DFT results

According to HSE06 hybrid DFT, BaAuIn intermetallic (P-6m2) has a bulk elastic modulus of 38 GPa.